First-principles data

Calculations on Sb-doped SiGe (F-43m, 6.25% of Ge sites substituted, 1.5×10²¹ cm⁻³) (long-range-ordered alloy, regularly spaced neutral dopants, constrained to the pristine r2SCAN cell, no SO coupling) with LAK on r²SCAN geometries (remark: not checked against measurements) yield a band velocity relative to the undoped band's (corrected for the array's band folding, at the Fermi surface) of 1, a spectral weight kept by the unfolded band (at the Fermi surface) of 96 %, a share of the band on Sb (at the Fermi surface) of 8.5 % and a share of the band on the replaced atom before doping (at the Fermi surface) of 3.3 %.
With TASK on r²SCAN geometries, we obtain for Al-doped InGaZnO4 (R3m, 11.1% of In sites substituted, 1.4×10²¹ cm⁻³) (layered Ga/Zn ordering, periodically repeated neutral impurities, r2SCAN lattice of the pure host crystal, spin-orbit coupling not included) (remark: not checked against measurements) a band velocity relative to the undoped band's (corrected for the array's band folding, conduction band, at the level that one electron per dopant would reach) of 0.98, a spectral weight kept by the unfolded band (conduction band, at the level that one electron per dopant would reach) of 98 %, a share of the band on Al (conduction band, at the level that one electron per dopant would reach) of 0.5 % and a share of the band on the replaced atom before doping (conduction band, at the level that one electron per dopant would reach) of 2.8 %.
Calculations on 3C-SiC (space group F-43m) doped with 1.5×10²¹ cm⁻³ Ge occupying 3.12% of the C sites (periodic neutral impurities, r2SCAN lattice of the undoped host, spin-orbit coupling neglected) with DFT (r2SCAN) (remark: not checked against measurements) yield a band velocity relative to the undoped band's (corrected for the array's band folding, conduction band, at the level that one electron per dopant would reach) of 1, a spectral weight kept by the unfolded band (conduction band, at the level that one electron per dopant would reach) of 91 %, a share of the band on Ge (conduction band, at the level that one electron per dopant would reach) of 2.6 % and a share of the band on the replaced atom before doping (conduction band, at the level that one electron per dopant would reach) of 0.9 %.
Calculations on SiGe (F-43m) with Bi on 3.7% of the Ge sites (8.7×10²⁰ cm⁻³) (ordered alloy, periodic array of neutral dopants, at the undoped r2SCAN lattice, no spin-orbit coupling) with TASK on r²SCAN geometries (remark: not checked against measurements) yield a band velocity relative to the undoped band's (corrected for the array's band folding, at the Fermi surface) of 0.99, a spectral weight kept by the unfolded band (at the Fermi surface) of 90 %, a share of the band on Bi (at the Fermi surface) of 6.4 % and a share of the band on the replaced atom before doping (at the Fermi surface) of 2.0 %.
With LAK on r²SCAN+rVV10 geometries, we obtain for 2H-WSe2 (P63/mmc) with V on 3.12% of the W sites (5.0×10²⁰ cm⁻³) (bulk layered crystal, periodic array of neutral dopants, at the undoped r2SCAN+rVV10 lattice, no spin-orbit coupling) (remark: not checked against measurements) a band velocity relative to the undoped band's (corrected for the array's band folding, at the Fermi surface) of 0.94, a spectral weight kept by the unfolded band (at the Fermi surface) of 76 %, a share of the band on V (at the Fermi surface) of 13 % and a share of the band on the replaced atom before doping (at the Fermi surface) of 2.3 %.
With TASK on r²SCAN geometries, we obtain for GaN:Si (P63mc, [Si] = 2.7×10²¹ cm⁻³, 6.25% of N sites) (periodic neutral impurities, r2SCAN lattice of the undoped host, spin-orbit coupling neglected) (remark: not checked against measurements) a band velocity relative to the undoped band's (corrected for the array's band folding, valence band, at the level that one hole per dopant would reach) of 0.97, a spectral weight kept by the unfolded band (valence band, at the level that one hole per dopant would reach) of 55 %, a share of the band on Si (valence band, at the level that one hole per dopant would reach) of 0.2 % and a share of the band on the replaced atom before doping (valence band, at the level that one hole per dopant would reach) of 4.8 %.
With TASK on r²SCAN geometries, we obtain for SiGe (F-43m) with Sb on 1.56% of the Ge sites (3.7×10²⁰ cm⁻³) (ordered alloy, periodic array of neutral dopants, at the undoped r2SCAN lattice, no spin-orbit coupling) (remark: not checked against measurements) a band velocity relative to the undoped band's (corrected for the array's band folding, at the Fermi surface) of 1, a spectral weight kept by the unfolded band (at the Fermi surface) of 95 %, a share of the band on Sb (at the Fermi surface) of 3.4 % and a share of the band on the replaced atom before doping (at the Fermi surface) of 0.8 %.
With TASK on r²SCAN geometries, we obtain for ZnO (P63mc) with Al on 6.25% of the Zn sites (2.6×10²¹ cm⁻³) (periodic array of neutral dopants, at the undoped r2SCAN lattice, no spin-orbit coupling) (remark: not checked against measurements) a band velocity relative to the undoped band's (corrected for the array's band folding, at the Fermi surface) of 0.99, a spectral weight kept by the unfolded band (at the Fermi surface) of 96 %, a share of the band on Al (at the Fermi surface) of 1.4 % and a share of the band on the replaced atom before doping (at the Fermi surface) of 2.7 %.
Calculations on SiGe (F-43m) with B on 3.12% of the Ge sites (7.3×10²⁰ cm⁻³) (ordered alloy, periodic array of neutral dopants, at the undoped r2SCAN lattice, no spin-orbit coupling) with LAK on r²SCAN geometries (remark: not checked against measurements) yield a band velocity relative to the undoped band's (corrected for the array's band folding, at the Fermi surface) of 0.99, a spectral weight kept by the unfolded band (at the Fermi surface) of 98 %, a share of the band on B (at the Fermi surface) of 1.5 % and a share of the band on the replaced atom before doping (at the Fermi surface) of 1.8 %.
With TASK on r²SCAN geometries, we obtain for SiGe (F-43m) with Al on 1.56% of the Si sites (3.7×10²⁰ cm⁻³) (ordered alloy, periodic array of neutral dopants, at the undoped r2SCAN lattice, no spin-orbit coupling) (remark: not checked against measurements) a band velocity relative to the undoped band's (corrected for the array's band folding, at the Fermi surface) of 0.98, a spectral weight kept by the unfolded band (at the Fermi surface) of 94 %, a share of the band on Al (at the Fermi surface) of 1.4 % and a share of the band on the replaced atom before doping (at the Fermi surface) of 0.6 %.
With DFT (r2SCAN), we obtain for Mg-doped InGaZnO4 (R3m, 25% of Zn sites substituted, 3.1×10²¹ cm⁻³) (layered Ga/Zn ordering, periodically repeated neutral impurities, r2SCAN lattice of the pure host crystal, spin-orbit coupling not included) (remark: not checked against measurements) a band velocity relative to the undoped band's (corrected for the array's band folding, conduction band, at the level that one electron per dopant would reach) of 1, a spectral weight kept by the unfolded band (conduction band, at the level that one electron per dopant would reach) of 99 %, a share of the band on Mg (conduction band, at the level that one electron per dopant would reach) of 0.5 % and a share of the band on the replaced atom before doping (conduction band, at the level that one electron per dopant would reach) of 1.9 %.
Calculations on Si:B (Fd-3m, [B] = 3.9×10²⁰ cm⁻³, 0.781% of Si sites) (periodic neutral impurities, r2SCAN lattice of the undoped host, spin-orbit coupling neglected) with TASK on r²SCAN geometries (remark: not checked against measurements) yield a band velocity relative to the undoped band's (corrected for the array's band folding, at the Fermi surface) of 1, a spectral weight kept by the unfolded band (at the Fermi surface) of 99 %, a share of the band on B (at the Fermi surface) of 1.4 % and a share of the band on the replaced atom before doping (at the Fermi surface) of 0.8 %.
Calculations on SiGe:C (F-43m, N_C = 7.3×10²⁰ cm⁻³, 3.12% of Ge sites) (long-range-ordered alloy, regularly spaced neutral dopants, constrained to the pristine r2SCAN cell, no SO coupling) with HSE06 on r²SCAN geometries (remark: not checked against measurements) yield a band velocity relative to the undoped band's (corrected for the array's band folding, conduction band, at the level that one electron per dopant would reach) of 0.96, a spectral weight kept by the unfolded band (conduction band, at the level that one electron per dopant would reach) of 82 %, a share of the band on C (conduction band, at the level that one electron per dopant would reach) of 2.3 % and a share of the band on the replaced atom before doping (conduction band, at the level that one electron per dopant would reach) of 1.7 %.
Calculations on Si:Ga (Fd-3m, [Ga] = 3.9×10²⁰ cm⁻³, 0.781% of Si sites) (periodic neutral impurities, r2SCAN lattice of the undoped host, spin-orbit coupling neglected) with DFT (r2SCAN) (remark: not checked against measurements) yield a band velocity relative to the undoped band's (corrected for the array's band folding, at the Fermi surface) of 0.97, a spectral weight kept by the unfolded band (at the Fermi surface) of 90 %, a share of the band on Ga (at the Fermi surface) of 4.6 % and a share of the band on the replaced atom before doping (at the Fermi surface) of 0.8 %.
With TASK on r²SCAN geometries, we obtain for R3m-structured InGaZnO4 with 7.7×10²⁰ Nb atoms per cubic centimeter in place of 6.25% of its Ga atoms (periodically doped crystal, Ga and Zn segregated by layer, neutral dopants in a Cs configuration, cell held at the pristine r2SCAN size and shape, no spin-orbit interaction) (remark: not checked against measurements; another form is close in energy, and other methods may prefer it) a band velocity relative to the undoped band's (corrected for the array's band folding, at the Fermi surface) of 0.98, a spectral weight kept by the unfolded band (at the Fermi surface) of 98 %, a share of the band on Nb (at the Fermi surface) of 0.9 % and a share of the band on the replaced atom before doping (at the Fermi surface) of 1.1 %.
With DFT (r2SCAN), we obtain for Ge (Fd-3m) with Sb on 0.781% of the Ge sites (3.4×10²⁰ cm⁻³) (periodic array of neutral dopants, at the undoped r2SCAN lattice, no spin-orbit coupling, conduction band edge taken at L) (remark: not checked against measurements) a band velocity relative to the undoped band's (corrected for the array's band folding, at the Fermi surface) of 1, a spectral weight kept by the unfolded band (at the Fermi surface) of 99 %, a share of the band on Sb (at the Fermi surface) of 2.0 % and a share of the band on the replaced atom before doping (at the Fermi surface) of 0.8 %.
With TASK on r²SCAN geometries, we obtain for GaAs:Ge (F-43m, N_Ge = 3.4×10²⁰ cm⁻³, 1.56% of As sites) (periodic neutral impurities, r2SCAN lattice of the undoped host, spin-orbit coupling neglected) (remark: not checked against measurements) a band velocity relative to the undoped band's (corrected for the array's band folding, at the Fermi surface) of 0.96, a spectral weight kept by the unfolded band (at the Fermi surface) of 87 %, a share of the band on Ge (at the Fermi surface) of 5.7 % and a share of the band on the replaced atom before doping (at the Fermi surface) of 1.2 %.
Calculations on V-doped 2H-MoS2 (P63/mmc) with 2% of Mo sites substituted (3.7×10²⁰ cm⁻³) (neutral dopants periodically arranged in the layered bulk, cell fixed to the undoped r2SCAN+rVV10 one, spin-orbit interaction omitted) with TASK on r²SCAN+rVV10 geometries (remark: not checked against measurements) yield a band velocity relative to the undoped band's (corrected for the array's band folding, at the Fermi surface) of 0.98, a spectral weight kept by the unfolded band (at the Fermi surface) of 85 %, a share of the band on V (at the Fermi surface) of 6.7 % and a share of the band on the replaced atom before doping (at the Fermi surface) of 1.4 %.
Calculations on hydrogen-doped SnO2 (space group P42/mnm) with 2.08% of the oxygen substituted (1.1×10²¹ dopant atoms/cm³) (periodic neutral impurities, r2SCAN lattice of the undoped host, spin-orbit coupling neglected) with HSE06 on r²SCAN geometries (remark: not checked against measurements) yield a band velocity relative to the undoped band's (corrected for the array's band folding, at the Fermi surface) of 0.76, a spectral weight kept by the unfolded band (at the Fermi surface) of 75 %, a share of the band on H (at the Fermi surface) of 0.6 % and a share of the band on the replaced atom before doping (at the Fermi surface) of 0.9 %.
With HSE06 on r²SCAN geometries, we obtain for In2O3 (Ia-3) at a substitutional La doping level of 1.9×10²¹/cm³ (6.25% of In positions) (uncharged dopants in a regular array, each next to 6 oxygen atoms, r2SCAN lattice as before doping, point symmetry 2 at the dopant, SOC ignored) (remark: not checked against measurements; another form is close in energy, and other methods may prefer it) a band velocity relative to the undoped band's (corrected for the array's band folding, conduction band, at the level that one electron per dopant would reach) of 1, a spectral weight kept by the unfolded band (conduction band, at the level that one electron per dopant would reach) of 92 %, a share of the band on La (conduction band, at the level that one electron per dopant would reach) of 0.7 % and a share of the band on the replaced atom before doping (conduction band, at the level that one electron per dopant would reach) of 3.2 %.
With TASK on r²SCAN geometries, we obtain for GaAs:Mg (F-43m, N_Mg = 8.1×10²⁰ cm⁻³, 3.7% of Ga sites) (periodic neutral impurities, r2SCAN lattice of the undoped host, spin-orbit coupling neglected) (remark: not checked against measurements) a band velocity relative to the undoped band's (corrected for the array's band folding, at the Fermi surface) of 0.93, a spectral weight kept by the unfolded band (at the Fermi surface) of 93 %, a share of the band on Mg (at the Fermi surface) of 0.7 % and a share of the band on the replaced atom before doping (at the Fermi surface) of 1.0 %.
Calculations on the P6₃mc phase of ZnO with 2.08% of its zinc atoms replaced by silicon (8.8×10²⁰ cm⁻³) (periodic neutral impurities, r2SCAN lattice of the undoped host, spin-orbit coupling neglected) with TASK on r²SCAN geometries (remark: not checked against measurements) yield a band velocity relative to the undoped band's (corrected for the array's band folding, at the Fermi surface) of 0.99, a spectral weight kept by the unfolded band (at the Fermi surface) of 97 %, a share of the band on Si (at the Fermi surface) of 0.5 % and a share of the band on the replaced atom before doping (at the Fermi surface) of 0.9 %.
Calculations on 2H-MoS2 (P63/mmc) with V on 12.5% of the Mo sites (2.3×10²¹ cm⁻³) (bulk layered crystal, periodic array of neutral dopants, at the undoped r2SCAN+rVV10 lattice, no spin-orbit coupling) with TASK on r²SCAN+rVV10 geometries (remark: not checked against measurements; the band is ill-defined at some k-points) yield a band velocity relative to the undoped band's (corrected for the array's band folding, at the Fermi surface) of 0.99, a spectral weight kept by the unfolded band (at the Fermi surface) of 75 %, a share of the band on V (at the Fermi surface) of 5.9 % and a share of the band on the replaced atom before doping (at the Fermi surface) of 8.0 %.
With TASK on r²SCAN geometries, we obtain for Si-doped InGaZnO4 (R3m, 25% of Ga sites substituted, 3.1×10²¹ cm⁻³) (layered Ga/Zn ordering, periodically repeated neutral impurities, r2SCAN lattice of the pure host crystal, spin-orbit coupling not included) (remark: not checked against measurements) a band velocity relative to the undoped band's (corrected for the array's band folding, at the Fermi surface) of 0.94, a spectral weight kept by the unfolded band (at the Fermi surface) of 89 %, a share of the band on Si (at the Fermi surface) of 2.8 % and a share of the band on the replaced atom before doping (at the Fermi surface) of 4.8 %.